methylated a-SiO2 slab modeling SiOCH, bearing 2.8 Si-CH3 groups and 1.4 OH groups per nm², H2O adsorbed on a full inhibitor layer of butylphosphonic acid (bound by BuPO3H2 + OH* → PC4H10O3* + H2O; 0.7 per nm²), 1.45 nm² cell by HSE06-D3(BJ)//r2SCAN+rVV10 (remark: r2SCAN+rVV10 missed its lab check on layers' densities and losses; one patch of a glass that a learned potential made; the slab may have a lower form) → molecular ΔE_ads (negative for binding) -0.50 eV